Computed values

Crystal	Space group	System	Method	Remark	Result
reaction Hf(cyclo[CCHCHCHCH])Cl* → Hf(cyclo[CCHCHCHCH])* + Cl* on Hf/N-terminated HfN(100)	-	-	harmonic transition-state theory on optB88-vdW//rev-vdW-DF2	the same calculation in rev-vdW-DF2 missed its lab check on barriers	log10 of the forward rate constant in s⁻¹ (200 °C) 0.4; log10 of the forward rate constant in s⁻¹ (300 °C) 2.5; log10 of the forward rate constant in s⁻¹ (400 °C) 4.1; log10 of the backward rate constant in s⁻¹ (300 °C, per site at unit coverages) 9.8
surface reaction H2O_ads → OH_ads + H_ads on Ru(0001) with 6.9 × 10¹⁴ cm⁻² of preadsorbed Cl	-	in-plane cell area 1.02 nm²	rev-vdW-DF2	not checked against measurements	reaction energy (each species adsorbed separately) 0.63 eV
diffusion of the pair of substitutional Cl and a vacancy on Si sites along the coincidence interface of C54 TiSi2(001) with Si-terminated 3C-SiC(111)	-	matched at 3:7 surface cells, rotated by 10.7°, SiC strained by 1.6% and 1%, with a the shortest axis and c the longest	r2SCAN	this method missed its lab check; an idealized interface	migration barrier (along [110]) 2.88 eV; migration barrier (in the plane, perpendicular to [110]) 2.88 eV; migration barrier in the easiest direction minus the bulk's 1.73 eV; migration barrier in the easiest direction minus the bulk's, plus the segregation energy -1.28 eV
Ni_2 cluster on the clean RuO2(110) surface	-	most favorable adsorption geometry found, cluster unreacted with the surface	PBEsol	the same calculation in r2SCAN+rVV10 missed its lab check; rests on an intact structure that is metastable against reacting with the surface; the slab's magnetism may be an artefact	energy per atom relative to the bulk metal 1.42 eV; binding energy per atom against free atoms (positive if bound) 4.04 eV
2H-stacked MoSe2 (P63/mmc) in which tellurium substitutes for 2.08% of the selenium atoms (impurity density 6.7×10²⁰ cm⁻³)	-	bulk layered host at its undoped r2SCAN+rVV10 lattice constants, regularly spaced neutral dopants, without spin-orbit effects	r2SCAN on r2SCAN+rVV10 geometries	not checked against measurements	dopant scattering potential for electrons (rms matrix element times cell volume, between states 0.63 Å⁻¹ apart and 0.01 eV from the band edge) 5 eV Å³
non-crystalline In–Ga–Zn oxide with [In]:[Ga]:[Zn] = 1:3:6	-	Ga atom (neighbours O at 1.80, 1.82 and 1.84 Å; nearest metal Zn at 2.66 Å; 2.26 Å from the defect) at an O vacancy holding one H (charge 0; as H on metal; the missing O was bonded to 2 Ga and 1 Zn; nearest metals Ga at 1.7 Å, Zn at 2.0 Å, Ga at 2.3 Å, Zn at 3.2 Å and Ga at 3.3 Å)	r2SCAN	a learned potential made the glass; this form is never the stable one in HSE06	net s spin on the atom (in its PAW sphere) 0.034 electrons; net p spin on the atom (in its PAW sphere) 0.071 electrons; net d spin on the atom (in its PAW sphere) 0.020 electrons
ordered Ga0.75Al0.25P	P-43m	Zr incorporated on the Ga sublattice (ZrGa), ordered alloy	HSE06	less sure for a partly filled d or f shell; this method missed its lab check	transition level above valence band (+1/0) 1.40 eV; transition level below conduction band (+1/0) 0.88 eV
AlH3(N(CH3)3) adsorbed on Al/Cu-terminated η2-CuAl(001) (axes b < c < a)	-	-	r2SCAN+rVV10//rev-vdW-DF2	the same calculation in rev-vdW-DF2 missed its lab check on binding energies	harmonic free energy of adsorption at 10 Pa (200 °C) -1.07 eV; harmonic free energy of adsorption at 10 Pa (300 °C) -0.79 eV; harmonic free energy of adsorption at 10 Pa (400 °C) -0.51 eV
breaking of the Ge-O bond by HF(aq) in germanium silicate modeled as the cluster GeF3-OSi(OH)3	-	with 3 extra explicit water molecules and 1 M etchant, via an associative route	PBE0-D3(BJ)/SMD//B3LYP-D4	this method missed its lab check; no saddle was found, so a constrained structure stands in for it	Gibbs energy of the first transition state relative to the separated reactants (Ge-O forms, 25 °C) 17.1 kJ/mol
freestanding (001)-oriented Hf0.5Zr0.5O2 thin film 6 cation layers thick, cut from the ferroelectric orthorhombic Pca2_1 phase	-	polar axis c, Hf and Zr in alternate planes, with 1 × (3 O replaced by 2 N) on each face per 26 Å² cell, faces named by its polarization as cut	HSE06 on r2SCAN+rVV10 geometries	not checked against measurements; the film left that phase as it relaxed, and what it became depends on the search; the k-mesh can miss a band edge	ionisation energy (polarization's negative face) 5.95 eV; electron affinity (polarization's positive face) 3.78 eV; electron affinity (polarization's negative face) 2.26 eV; calculated band gap (counting any surface states) 3.69 eV
monoclinic HfO2	-	W-C pair (WHf–CO), charge +1, spin 1/2, on the O site with 4 Hf at a mean 2.20 Å, about C1 symmetry, nucleus: O with 3 Hf at 2.15 to 2.27 Å, 1 W at 2.20 Å, 1 C at 2.44 Å and 1 O at 2.44 Å, 2.44 Å from the atom with the most spin	PBEsol on HSE06 geometries	this charge is never the stable one	isotropic ¹⁷O hyperfine coupling a -34.8 MHz; axial ¹⁷O hyperfine coupling b (A∥ = a + 2b) -15.5 MHz; quadrupole coupling eQVzz/h of ¹⁷O -2.81 MHz; net spin on the atom (in its Voronoi cell) 0.100 electrons
intermediate on the gas-phase ligand-exchange pathway MoF5 + Al(N(CH3)2)3 -> Mo(N(CH3)2)F4 + Al(N(CH3)2)2F	-	doublet, before the old bond breaks but after the new one forms	ωB97X-D3(BJ)	-	Mo-F distance (bond that the reaction breaks) 2.09 Å; Mo-F Mayer bond order (bond that the reaction breaks) 0.39; Al-N distance (bond that the reaction breaks) 1.99 Å; Al-N Mayer bond order (bond that the reaction breaks) 0.52; Mo-N distance (bond that the reaction forms) 2.09 Å; Mo-N Mayer bond order (bond that the reaction forms) 0.76
Cu(111) (clean surface)	-	N atom (bonded to 2 C and Zr, and to Cu of the surface; one of 3 alike) of intact adsorbed ZrCp(NMe2)3, coverage 0.67 × 10¹⁴ cm⁻²	PBEsol ΔSCF on r2SCAN+rVV10 geometries	its lab check passed, but had no case like this	core-level N 1s binding energy (from the Fermi level, calibrated to one measured line) 398.58 eV
rhenium adatom on iridium (111)	-	-	PBEsol	the same calculation in r2SCAN+rVV10 missed its lab check on metal adatoms	adsorption energy from the free atom (negative if bound) -6.315 eV
reaction Ni(iPr-amd)2* → Ni(iPr-amd)* + iPr-amd* on Al/Ni-terminated NiAl(110) precovered with 21.9 Ni per nm²	-	1.64 nm² cell, iPr-amd: N,N'-diisopropylacetamidinate	optB88-vdW//rev-vdW-DF2	the same calculation in rev-vdW-DF2 missed its lab check on clean surfaces' barriers; the barrier may be far too high, as the path may not begin at the reactant's lowest pose; the surface itself rearranges; the program warned about an electronic state	activation barrier from the adsorbed reactant 0.54 eV; energy of the transition state relative to the gas-phase reactant -4.26 eV
(101)-oriented alpha-cristobalite SiO2 with 4.9 Q3 Si-OH surface sites per nm²	-	band of the O-H stretch of weakly hydrogen-bonded OH bonded to Si (one mode per cell) at the reacting site before the step Hf-O-H* + SiMe3(NMe2) → Hf-O-SiMe3* + HNMe2 (earlier: HfCl4 binds at O-H and loses Cl as HCl, then H2O replaces the grafted group's Cl with OH, releasing HCl (three times)), in-plane cell area of 1.6 nm²	PBEsol	-	mean length of the stretching bonds 0.985 Å
monoclinic ZrO2	P21/c	N on O's site next to N on O's site, charge -1, spin 1/2, on the O site with 4 Zr at a mean 2.21 Å and the O site with 4 Zr at a mean 2.21 Å, about Ci symmetry, nucleus: Zr with 5 O at 2.07 to 2.30 Å and 2 N at 2.12 to 2.26 Å, 2.12 Å from the atom with the most spin, mean of 2 alike	PBEsol on HSE06 geometries	this charge is never the stable one; the isotropic part is numerically unsure by about 3 MHz; the isotropic part lacks core polarization	isotropic ⁹¹Zr hyperfine coupling a 8.02 MHz
a-InGaZnO4 obtained at a quenching rate of 3 K ps⁻¹	-	O atom (bonded to 2 In and 1 Ga; 2.87 Å from the defect) at interstitial H (charge +1; as a hydroxyl; nearest metals Ga at 2.5 Å, In at 2.7 Å, Ga at 2.9 Å, In at 3.1 Å and Zn at 3.1 Å)	HSE06 on r2SCAN geometries	such values missed their lab check; a learned potential made the glass	quadrupole coupling C_Q of ¹⁷O 5.45 MHz
beta-SiC	-	H-C pair (H_i–C_Si), 3C polytype, charge 0, spin 1/2, about C3v symmetry, nucleus: C with 4 Si at 1.88 to 1.89 Å, 5.07 Å from the atom with the most spin	r2SCAN on HSE06 geometries	-	net spin on the atom (in its Voronoi cell) 0.002 electrons
bare GaN(10-10)	-	C atom (bonded to 3 H and N; one of 2 alike) of intact adsorbed SiMe3(NMe2), coverage 1.01 per nm²	PBEsol ΔSCF on r2SCAN+rVV10 geometries	its lab check passed, but had no case like this; at best metastable, as a reacted form is lower	core-level C 1s binding energy (from the vacuum level of the adsorbate-free surface, calibrated to one measured line) 290.87 eV
SiH3SiH2SiH2* on Si-terminated Mo3Si(110) precovered by PF3* at 3.7 nm⁻²	-	in-plane cell area 1.35 nm²	optB88-vdW//rev-vdW-DF2	the same calculation in rev-vdW-DF2 missed its lab check on clean surfaces	formation energy (against SiH4(g) and H2(g)) -1.08 eV
amorphous In-Ga oxide (In:Ga = 1:5)	-	Ga atom (bonded to 4 O; 3.35 Å from the defect) at an O vacancy holding one H (charge -1; as H on metal; the missing O was bonded to 1 In and 2 Ga; nearest metals Ga at 1.4 Å, Ga at 1.6 Å, In at 2.4 Å, Ga at 2.8 Å and Ga at 3.4 Å)	r2SCAN	such values missed their lab check; a learned potential made the glass; metals trap two of the electrons, and in HSE06 such forms are almost never as stable as charge +1	quadrupole coupling C_Q of ⁷¹Ga -14.3 MHz; field-gradient asymmetry η 0.48
cubic Sc2O3	Ia-3	In migration by the interstitial mechanism, path: the lowest for long-range travel, charge +1	r2SCAN	a rival form or path lies close; not checked against measurements	migration volume (positive if pressure raises the barrier) 9.3 Å³; slope of the migration barrier with tensile biaxial strain in the (001) plane (minimum over orientations) -124 meV/%; slope of the migration barrier with tensile biaxial strain in the (001) plane (maximum over orientations) -109 meV/%; slope of the migration barrier with tensile strain under uniaxial stress along [110] (minimum over orientations) -90 meV/%; slope of the migration barrier with tensile strain under uniaxial stress along [110] (maximum over orientations) -4 meV/%
W	Im-3m	Ru impurity on the (110) surface, substitutional Ru on a mid-terrace top-layer W site of unreconstructed vicinal (5 4 -1), 11.6 Å wide terraces, one Ru every 8.2 Å along the [1-11] step direction	RPBE on rescaled PBEsol geometries	-	magnetic moment of Ru 0.0 μB
H/β-Si3N4(0001) (reconstructed, no other adsorbates, H coverage 9.3 nm⁻²)	-	reaction H(g) → H(surface), surface area of 1.50 nm² per cell	HSE06//r2SCAN+rVV10	not checked against measurements; a rebuilt layer, which a real surface needn't reach; its edge-sharing tetrahedra may be unusually reactive	mean reaction energy (from zero up to this coverage) -3.53 eV
surface reaction MoOCl3_ads → MoOCl2_ads + Cl_ads on Mo(110) with 7.1 × 10¹⁴ cm⁻² of preadsorbed CH3	-	in-plane cell area 1.12 nm²	r2SCAN+rVV10//rev-vdW-DF2	the same calculation in rev-vdW-DF2 missed its lab check on clean surfaces' barriers; the layer rearranges into a higher form than its reference, and a lower one may exist; the barrier may be too high, as the path starts above the reactants' lowest state; the saddle has no imaginary mode on a rigid slab; an earlier saddle may be higher	activation barrier from the adsorbed reactant 1.16 eV
a free-standing (101) film of 6 cation layers cut from anatase (I41/amd) TiO2	-	2×1 cell, bare, doped with 1 Zr for Ti per 39 Å² cell, dopants in the outermost cation layer	LDA on r2SCAN+rVV10 geometries	not checked against measurements	solution energy (taking up monoclinic ZrO2 and giving off rutile TiO2) 0.451 eV per Zr; change on doping in the vacuum-level step (face near the dopants minus far face) 0.14 eV
Ge(110) surface with each topmost Ge atom bonded to one H atom	-	etch step (*Ge)(*GeH)2Ge• + SF4(g) → (*Ge)(*GeH)2GeF + SF3(g) (the dangling bond taking F from SF4), simulation cell of 1.36 nm²	r2SCAN+rVV10	-	zero-point correction to the activation barrier (from the adsorbed state) -0.04 eV; zero-point correction to the transition-state energy (relative to the separated reactants) -0.04 eV; zero-point correction to the adsorption energy before reaction 0 eV
Ga dangling bond with three N back-bonds plus an added Br atom near the interface between SiO2 and the polar faces of GaN	-	0.7 Å deep in GaN, interface 1, Ga-face (0001) GaN/SiO2	TASK	one site in one model; one charge is only metastable; a lower structure may be missing; the passivant doesn't stay bonded at the defect; the defect moves or rebonds away from this site; its depth differs with its charge; the same calculation in HSE06 missed its lab check	transition level above valence band of GaN (-1/-2) 3.97 eV
Ta2Si	I4/mcm	freestanding NW (wire axis ∥ [001], D = 0.49 nm), 6 atoms per unit cell, composition Ta4Si2	r2SCAN	not checked against measurements; magnetic here, unlike the bulk, perhaps spuriously	excess energy over the bulk crystal (0 K) 2.530 eV/atom; excess energy per nominal surface area (0 K) 3.11 J/m²
Si(110) surface capped with one H per outermost atom and then modified by adding HCl at an areal density of 1.6 nm⁻²	-	recoil ejection of Cl from the surface, kick along the outward normal to the Cl atom, which has 1 Cl-Si bond to the surface and is outermost, 1.25 nm² cell at 0 K, one trajectory after a recoil of 4.276 eV, the departing fragment being the kicked atoms with any ligands that hung on them, less any that have broken away	r2SCAN molecular dynamics	-	rise of the departing fragment (at 10.64 fs) 0.50 Å; rise of the departing fragment (at 23.34 fs) 1.02 Å; rise of the departing fragment (at 38.74 fs) 1.52 Å; rise of the departing fragment (at 69.54 fs) 2.01 Å; rise of the departing fragment (at 98.14 fs) 2.50 Å; rise of the departing fragment (at 159.74 fs) 3.00 Å
a shorted capacitor of polar (Pca21) Hf0.5Zr0.5O2 (001) between O-ended RuO2(100) electrodes	-	8 cation planes thick, ordered alloy, rutile RuO2 strained to fit the film, abrupt single-domain model, polarization counted from cubic fluorite, with 1/2 N added for each outermost cation at its top interface, polarized away from the top interface	r2SCAN+rVV10	not checked against measurements	out-of-plane polarization in the film's middle as a share of the bulk's 71 %